DFT results

## B2 RuGa, r2SCAN structure
r2SCAN + Boltzmann transport with a constant mean free path results
remark: not checked against measurements
transverse orbital magnetoresistance ratio averaged over three axes for field times mean free path of 100 T nm: 0.34 %
transverse orbital magnetoresistance ratio averaged over three axes for field times mean free path of 1000 T nm: 12 %
orbital Δρ/ρ (B ∥ I, three-axis average, Bℓ = 100 T nm): 0.11 %
orbital Δρ/ρ (B ∥ I, three-axis average, Bℓ = 1000 T nm): 2.1 %

## YAuAl intermetallic (Pnma), r2SCAN structure, axes b < a < c
PBEsol + Boltzmann transport with a constant mean free path results
remark: not checked against measurements
transverse orbital magnetoresistance ratio averaged over three axes for field times mean free path of 100 T nm: 2.4 %
transverse orbital magnetoresistance ratio averaged over three axes for field times mean free path of 1000 T nm: 52 %
orbital Δρ/ρ (B ∥ I, three-axis average, Bℓ = 100 T nm): 1.3 %
orbital Δρ/ρ (B ∥ I, three-axis average, Bℓ = 1000 T nm): 24 %

## Y2Mo3Si4 (P21/c), r2SCAN structure, axes c < a < b
PBEsol + Boltzmann transport with a constant mean free path results
remark: not checked against measurements
transverse orbital magnetoresistance ratio averaged over three axes for field times mean free path of 100 T nm: 4.3 %
transverse orbital magnetoresistance ratio averaged over three axes for field times mean free path of 1000 T nm: 100 %
orbital Δρ/ρ (B ∥ I, three-axis average, Bℓ = 100 T nm): 2.0 %
orbital Δρ/ρ (B ∥ I, three-axis average, Bℓ = 1000 T nm): 31 %

## MoPt2 intermetallic (Immm), r2SCAN structure, axes a < b < c
PBEsol + Boltzmann transport with a constant mean free path results
remark: not checked against measurements; the lattice has imaginary phonons at 295 K in one or more functionals
transverse orbital magnetoresistance ratio averaged over three axes for field times mean free path of 100 T nm: 0.87 %
transverse orbital magnetoresistance ratio averaged over three axes for field times mean free path of 1000 T nm: 28 %
orbital Δρ/ρ (B ∥ I, three-axis average, Bℓ = 100 T nm): 0.41 %
orbital Δρ/ρ (B ∥ I, three-axis average, Bℓ = 1000 T nm): 14 %

## lanthanum copper germanide LaCuGe2 (Cmcm), r2SCAN structure, axes c < a < b
r2SCAN + Boltzmann transport with a constant mean free path results
remark: not checked against measurements
transverse orbital magnetoresistance ratio averaged over three axes for field times mean free path of 100 T nm: 4.4 %
transverse orbital magnetoresistance ratio averaged over three axes for field times mean free path of 1000 T nm: 97 %
orbital Δρ/ρ (B ∥ I, three-axis average, Bℓ = 100 T nm): 2.6 %
orbital Δρ/ρ (B ∥ I, three-axis average, Bℓ = 1000 T nm): 41 %

## ZrIr (Cmcm), r2SCAN structure, axes a < c < b
r2SCAN + Boltzmann transport with a constant mean free path results
remark: not checked against measurements
transverse orbital magnetoresistance ratio averaged over three axes for field times mean free path of 100 T nm: 1.4 %
transverse orbital magnetoresistance ratio averaged over three axes for field times mean free path of 1000 T nm: 46 %
orbital Δρ/ρ (B ∥ I, three-axis average, Bℓ = 100 T nm): 0.50 %
orbital Δρ/ρ (B ∥ I, three-axis average, Bℓ = 1000 T nm): 7.4 %

## La2Ni2In (P4/mbm), r2SCAN structure
HSE06 + Boltzmann transport with a constant mean free path results
remark: not checked against measurements
transverse orbital magnetoresistance ratio averaged over three axes for field times mean free path of 100 T nm: 3.4 %
transverse orbital magnetoresistance ratio averaged over three axes for field times mean free path of 1000 T nm: 70 %
orbital Δρ/ρ (B ∥ I, three-axis average, Bℓ = 100 T nm): 1.4 %
orbital Δρ/ρ (B ∥ I, three-axis average, Bℓ = 1000 T nm): 22 %

## SrMg2Pd intermetallic (Cmcm), r2SCAN structure, axes a < c < b
PBEsol + Boltzmann transport with a constant mean free path results
remark: not checked against measurements
transverse orbital magnetoresistance ratio averaged over three axes for field times mean free path of 100 T nm: 3.6 %
transverse orbital magnetoresistance ratio averaged over three axes for field times mean free path of 1000 T nm: 69 %
orbital Δρ/ρ (B ∥ I, three-axis average, Bℓ = 100 T nm): 1.3 %
orbital Δρ/ρ (B ∥ I, three-axis average, Bℓ = 1000 T nm): 20 %

## H-phase Ti2CS, r2SCAN structure
r2SCAN + Boltzmann transport with a constant mean free path results
remark: not checked against measurements
transverse orbital magnetoresistance ratio averaged over three axes for field times mean free path of 100 T nm: 4.7 %
transverse orbital magnetoresistance ratio averaged over three axes for field times mean free path of 1000 T nm: 110 %
orbital Δρ/ρ (B ∥ I, three-axis average, Bℓ = 100 T nm): 2.5 %
orbital Δρ/ρ (B ∥ I, three-axis average, Bℓ = 1000 T nm): 34 %

## antiperovskite La3AlN (Pm-3m), r2SCAN structure
HSE06 + Boltzmann transport with a constant mean free path results
remark: not checked against measurements; without dispersion, so weakly bound layers or chains may lie too far apart
transverse orbital magnetoresistance ratio averaged over three axes for field times mean free path of 100 T nm: 1.0 %
transverse orbital magnetoresistance ratio averaged over three axes for field times mean free path of 1000 T nm: 19 %
orbital Δρ/ρ (B ∥ I, three-axis average, Bℓ = 100 T nm): 0.33 %
orbital Δρ/ρ (B ∥ I, three-axis average, Bℓ = 1000 T nm): 3.0 %

## lithium strontium germanide LiSr2Ge3 (Fmmm), r2SCAN structure, axes a < b < c
PBEsol + Boltzmann transport with a constant mean free path results
remark: not checked against measurements
transverse orbital magnetoresistance ratio averaged over three axes for field times mean free path of 100 T nm: 1.8 %
transverse orbital magnetoresistance ratio averaged over three axes for field times mean free path of 1000 T nm: 49 %
orbital Δρ/ρ (B ∥ I, three-axis average, Bℓ = 100 T nm): 0.62 %
orbital Δρ/ρ (B ∥ I, three-axis average, Bℓ = 1000 T nm): 6.5 %

## CaNi4Sn2 intermetallic (I4/mcm), r2SCAN structure
r2SCAN + spin-orbit coupling + Boltzmann transport with a constant mean free path results
remark: not checked against measurements
transverse orbital magnetoresistance ratio averaged over three axes for field times mean free path of 100 T nm: 3.0 %
transverse orbital magnetoresistance ratio averaged over three axes for field times mean free path of 1000 T nm: 54 %
orbital Δρ/ρ (B ∥ I, three-axis average, Bℓ = 100 T nm): 1.3 %
orbital Δρ/ρ (B ∥ I, three-axis average, Bℓ = 1000 T nm): 24 %

## CaNi2Zn3 intermetallic (P6/mmm), r2SCAN structure
PBEsol + Boltzmann transport with a constant mean free path results
remark: not checked against measurements
transverse orbital magnetoresistance ratio averaged over three axes for field times mean free path of 100 T nm: 7.5 %
transverse orbital magnetoresistance ratio averaged over three axes for field times mean free path of 1000 T nm: 110 %
orbital Δρ/ρ (B ∥ I, three-axis average, Bℓ = 100 T nm): 3.4 %
orbital Δρ/ρ (B ∥ I, three-axis average, Bℓ = 1000 T nm): 40 %

## ZrCuSi (Pnma), r2SCAN structure, axes b < a < c
r2SCAN + spin-orbit coupling + Boltzmann transport with a constant mean free path results
remark: not checked against measurements
transverse orbital magnetoresistance ratio averaged over three axes for field times mean free path of 100 T nm: 2.3 %
transverse orbital magnetoresistance ratio averaged over three axes for field times mean free path of 1000 T nm: 52 %
orbital Δρ/ρ (B ∥ I, three-axis average, Bℓ = 100 T nm): 0.96 %
orbital Δρ/ρ (B ∥ I, three-axis average, Bℓ = 1000 T nm): 21 %

## vanadium zinc nitride V3Zn2N (P4_132), r2SCAN structure
r2SCAN + Boltzmann transport with a constant mean free path results
remark: not checked against measurements
transverse orbital magnetoresistance ratio averaged over three axes for field times mean free path of 100 T nm: 4.1 %
transverse orbital magnetoresistance ratio averaged over three axes for field times mean free path of 1000 T nm: 110 %
orbital Δρ/ρ (B ∥ I, three-axis average, Bℓ = 100 T nm): 2.4 %
orbital Δρ/ρ (B ∥ I, three-axis average, Bℓ = 1000 T nm): 39 %

## RbTe2O6 (Fd-3m), r2SCAN structure
r2SCAN + spin-orbit coupling + Boltzmann transport with a constant mean free path results
remark: not checked against measurements; its Fermi surface is small, so slight doping could change this greatly
transverse orbital magnetoresistance ratio averaged over three axes for field times mean free path of 100 T nm: 8.3 %
transverse orbital magnetoresistance ratio averaged over three axes for field times mean free path of 1000 T nm: 290 %
orbital Δρ/ρ (B ∥ I, three-axis average, Bℓ = 100 T nm): 1.0 %
orbital Δρ/ρ (B ∥ I, three-axis average, Bℓ = 1000 T nm): 11 %

## platinum bismuth iodide Pt5Bi8I3 (C2/m), r2SCAN structure, axes b < c < a
HSE06 + Boltzmann transport with a constant mean free path results
remark: not checked against measurements; without dispersion, so weakly bound layers or chains may lie too far apart
transverse orbital magnetoresistance ratio averaged over three axes for field times mean free path of 100 T nm: 2.1 %
transverse orbital magnetoresistance ratio averaged over three axes for field times mean free path of 1000 T nm: 71 %
orbital Δρ/ρ (B ∥ I, three-axis average, Bℓ = 100 T nm): 1.3 %
orbital Δρ/ρ (B ∥ I, three-axis average, Bℓ = 1000 T nm): 29 %

## Ti2Ag intermetallic (I4/mmm), r2SCAN structure
HSE06 + Boltzmann transport with a constant mean free path results
remark: not checked against measurements
transverse orbital magnetoresistance ratio averaged over three axes for field times mean free path of 100 T nm: 0.24 %
transverse orbital magnetoresistance ratio averaged over three axes for field times mean free path of 1000 T nm: 13 %
orbital Δρ/ρ (B ∥ I, three-axis average, Bℓ = 100 T nm): 0.21 %
orbital Δρ/ρ (B ∥ I, three-axis average, Bℓ = 1000 T nm): 11 %

## Ti3AlC2 (P63/mmc), r2SCAN structure
PBEsol + Boltzmann transport with a constant mean free path results
remark: not checked against measurements
transverse orbital magnetoresistance ratio averaged over three axes for field times mean free path of 100 T nm: 2.8 %
transverse orbital magnetoresistance ratio averaged over three axes for field times mean free path of 1000 T nm: 58 %
orbital Δρ/ρ (B ∥ I, three-axis average, Bℓ = 100 T nm): 1.3 %
orbital Δρ/ρ (B ∥ I, three-axis average, Bℓ = 1000 T nm): 18 %

## Cu3Sn (P63/mmc), r2SCAN structure
r2SCAN + Boltzmann transport with a constant mean free path results
remark: not checked against measurements
transverse orbital magnetoresistance ratio averaged over three axes for field times mean free path of 100 T nm: 3.0 %
transverse orbital magnetoresistance ratio averaged over three axes for field times mean free path of 1000 T nm: 55 %
orbital Δρ/ρ (B ∥ I, three-axis average, Bℓ = 100 T nm): 1.5 %
orbital Δρ/ρ (B ∥ I, three-axis average, Bℓ = 1000 T nm): 27 %

## α-AuSe (C2/m), r2SCAN structure, axes b < c < a
LAK + Boltzmann transport with a constant mean free path results
remark: not checked against measurements; without dispersion, so weakly bound layers or chains may lie too far apart; its Fermi surface is small, so slight doping could change this greatly
transverse orbital magnetoresistance ratio averaged over three axes for field times mean free path of 100 T nm: 1.9 %
transverse orbital magnetoresistance ratio averaged over three axes for field times mean free path of 1000 T nm: 140 %
orbital Δρ/ρ (B ∥ I, three-axis average, Bℓ = 100 T nm): 0.25 %
orbital Δρ/ρ (B ∥ I, three-axis average, Bℓ = 1000 T nm): 3.5 %

## scandium platinum silicide Sc5Pt9Si7 (P-6), r2SCAN structure
r2SCAN + Boltzmann transport with a constant mean free path results
remark: not checked against measurements
transverse orbital magnetoresistance ratio averaged over three axes for field times mean free path of 100 T nm: 1.2 %
transverse orbital magnetoresistance ratio averaged over three axes for field times mean free path of 1000 T nm: 52 %
orbital Δρ/ρ (B ∥ I, three-axis average, Bℓ = 100 T nm): 0.62 %
orbital Δρ/ρ (B ∥ I, three-axis average, Bℓ = 1000 T nm): 24 %

## platinum cobaltate (R-3m), r2SCAN structure
LAK + Boltzmann transport with a constant mean free path results
remark: not checked against measurements
transverse orbital magnetoresistance ratio averaged over three axes for field times mean free path of 100 T nm: 0.21 %
transverse orbital magnetoresistance ratio averaged over three axes for field times mean free path of 1000 T nm: 14 %
orbital Δρ/ρ (B ∥ I, three-axis average, Bℓ = 100 T nm): 0.022 %
orbital Δρ/ρ (B ∥ I, three-axis average, Bℓ = 1000 T nm): 0.30 %

## tantalum boride Ta3B2 (P4/mbm), r2SCAN structure
r2SCAN + Boltzmann transport with a constant mean free path results
remark: not checked against measurements
transverse orbital magnetoresistance ratio averaged over three axes for field times mean free path of 100 T nm: 1.7 %
transverse orbital magnetoresistance ratio averaged over three axes for field times mean free path of 1000 T nm: 36 %
orbital Δρ/ρ (B ∥ I, three-axis average, Bℓ = 100 T nm): 0.53 %
orbital Δρ/ρ (B ∥ I, three-axis average, Bℓ = 1000 T nm): 7.2 %

## hafnium telluride Hf3Te2 (I4/mmm), r2SCAN structure
HSE06 + Boltzmann transport with a constant mean free path results
remark: not checked against measurements; without dispersion, so weakly bound layers or chains may lie too far apart
transverse orbital magnetoresistance ratio averaged over three axes for field times mean free path of 100 T nm: 0.96 %
transverse orbital magnetoresistance ratio averaged over three axes for field times mean free path of 1000 T nm: 38 %
orbital Δρ/ρ (B ∥ I, three-axis average, Bℓ = 100 T nm): 0.28 %
orbital Δρ/ρ (B ∥ I, three-axis average, Bℓ = 1000 T nm): 12 %

## LaMgGa intermetallic (P-62m), r2SCAN structure
LAK + Boltzmann transport with a constant mean free path results
remark: not checked against measurements
transverse orbital magnetoresistance ratio averaged over three axes for field times mean free path of 100 T nm: 3.8 %
transverse orbital magnetoresistance ratio averaged over three axes for field times mean free path of 1000 T nm: 130 %
orbital Δρ/ρ (B ∥ I, three-axis average, Bℓ = 100 T nm): 1.1 %
orbital Δρ/ρ (B ∥ I, three-axis average, Bℓ = 1000 T nm): 15 %

## MgAuGa intermetallic (P-62m), r2SCAN structure
LAK + Boltzmann transport with a constant mean free path results
remark: not checked against measurements
transverse orbital magnetoresistance ratio averaged over three axes for field times mean free path of 100 T nm: 2.5 %
transverse orbital magnetoresistance ratio averaged over three axes for field times mean free path of 1000 T nm: 53 %
orbital Δρ/ρ (B ∥ I, three-axis average, Bℓ = 100 T nm): 1.2 %
orbital Δρ/ρ (B ∥ I, three-axis average, Bℓ = 1000 T nm): 17 %

## face-centered cubic potassium, r2SCAN structure
r2SCAN + Boltzmann transport with a constant mean free path results
remark: not checked against measurements
transverse orbital magnetoresistance ratio averaged over three axes for field times mean free path of 100 T nm: 0.00 %
transverse orbital magnetoresistance ratio averaged over three axes for field times mean free path of 1000 T nm: 0.00 %
orbital Δρ/ρ (B ∥ I, three-axis average, Bℓ = 100 T nm): 0.00 %
orbital Δρ/ρ (B ∥ I, three-axis average, Bℓ = 1000 T nm): 0.00 %

## C14 WBe2 (P63/mmc), r2SCAN structure
LAK + Boltzmann transport with a constant mean free path results
remark: not checked against measurements
transverse orbital magnetoresistance ratio averaged over three axes for field times mean free path of 100 T nm: 3.0 %
transverse orbital magnetoresistance ratio averaged over three axes for field times mean free path of 1000 T nm: 88 %
orbital Δρ/ρ (B ∥ I, three-axis average, Bℓ = 100 T nm): 1.8 %
orbital Δρ/ρ (B ∥ I, three-axis average, Bℓ = 1000 T nm): 38 %

## palladium arsenide Pd3As (I-4), r2SCAN structure
HSE06 + Boltzmann transport with a constant mean free path results
remark: not checked against measurements
transverse orbital magnetoresistance ratio averaged over three axes for field times mean free path of 100 T nm: 2.7 %
transverse orbital magnetoresistance ratio averaged over three axes for field times mean free path of 1000 T nm: 86 %
orbital Δρ/ρ (B ∥ I, three-axis average, Bℓ = 100 T nm): 1.1 %
orbital Δρ/ρ (B ∥ I, three-axis average, Bℓ = 1000 T nm): 25 %

## IrTe2 (C2), r2SCAN structure, axes b < a < c
HSE06 + Boltzmann transport with a constant mean free path results
remark: not checked against measurements; without dispersion, so weakly bound layers or chains may lie too far apart
transverse orbital magnetoresistance ratio averaged over three axes for field times mean free path of 100 T nm: 4.0 %
transverse orbital magnetoresistance ratio averaged over three axes for field times mean free path of 1000 T nm: 150 %
orbital Δρ/ρ (B ∥ I, three-axis average, Bℓ = 100 T nm): 2.4 %
orbital Δρ/ρ (B ∥ I, three-axis average, Bℓ = 1000 T nm): 38 %

## lithium titanium sulfide LiTi3S6 (P-3m1), r2SCAN structure
HSE06 + Boltzmann transport with a constant mean free path results
remark: not checked against measurements; without dispersion, so weakly bound layers or chains may lie too far apart
transverse orbital magnetoresistance ratio averaged over three axes for field times mean free path of 100 T nm: 1.4 %
transverse orbital magnetoresistance ratio averaged over three axes for field times mean free path of 1000 T nm: 70 %
orbital Δρ/ρ (B ∥ I, three-axis average, Bℓ = 100 T nm): 0.54 %
orbital Δρ/ρ (B ∥ I, three-axis average, Bℓ = 1000 T nm): 37 %